{"formula": "InGaAsSb", "sg": "Pmm2", "xc": "GGA-PBEsol", "computed gap between the highest occupied and lowest unoccupied levels [eV]": 0.000}
{"formula": "AlVC2", "sg": "P63mc", "case": "(10-10) surface, 5.7 Å film", "xc": "PET-OMat-S (machine-learned potential)", "specific surface energy [J/m2]": 1.55}
{"formula": "NaLiTa2O6", "sg": "R3", "case": "W_Ta center (site 2 of 2), 1-in-8 replacement", "xc": "GGA-PBEsol", "energy of substitution [eV]": 3.17}
{"formula": "CoNi3", "sg": "P63/mmc", "case": "(0001) surface, 4.0 Å film", "xc": "DFT-LDA", "remark": "doubtful: it includes the strain energy of another functional's geometry", "specific surface energy [J/m2]": 2.79}
{"formula": "FeAs2", "sg": "Pnnm", "case": "P substituting for As, 6.25% P", "experimental value": "undoped FeAs2 (marcasite, Pnnm): band gap = 0.2 eV", "xc": "GGA-PBE", "computed widest gap in the density of states around EF [eV]": 0.255, "computed gap between the highest occupied and lowest unoccupied levels [eV]": 0.255}
{"formula": "CoAgAl2", "case": "film, in (110) orientation,, roughly 8 angstroms thick, using the ordered phase's crystallographic axes, outermost aluminum atoms replaced by indium", "xc": "GGA-PBE", "electron work function [eV]": 4.33}
{"formula": "HfZr4O10", "sg": "I4/m", "case": "(100) surface, 8.0 Å film", "xc": "GGA-PBE", "remark": "doubtful: it includes the strain energy of another functional's geometry", "specific surface energy [J/m2]": 2.65}
{"formula": "SnSi4C5", "sg": "P3m1", "case": "Ge_Si center (site 4 of 4), 1-in-16 replacement", "xc": "r²SCAN", "a-axis length [Å]": 3.183, "unit cell dimension c [Å]": 13.10, "mean dopant-site bond length (CN = 4) [Å]": 1.988, "volume change per atom [%]": 0.707}